Q: What does r²SCAN on HSE06 geometries give for the Zn-Li pair (Zn_Ga–Li_i) in β-gallium oxide (C2/m) (charge +2, spin 1, on the Ga site with 4 O at a mean 1.84 Å, about Cs symmetry, nucleus: Ga with 4 O at 1.83 to 1.86 Å, 3.25 Å from the atom with the most spin) (remark: the isotropic part lacks core polarization; in a test radical the isotropic part was over 25% off the all-electron value)?
A: The A_iso(⁶⁹Ga) is -29.1 MHz and the axial hyperfine coupling constant b of ⁶⁹Ga (with A∥ = a + 2b) is 0.61 MHz.

Task: estimate the PBEsol on HSE06 geometries result for the Si-H pair (Si_Ga–H_i) in cubic gallium phosphide (charge +1, spin 1/2, about C3v symmetry, nucleus: Ga with 4 P at 2.34 to 2.35 Å, 2.34 Å from the atom with the most spin, mean of 3 alike) (remark: this charge is never the stable one; the isotropic part lacks core polarization).
Answer: A_iso(⁶⁹Ga) -20.4 MHz and axial hyperfine coupling constant b of ⁶⁹Ga (with A∥ = a + 2b) -0.72 MHz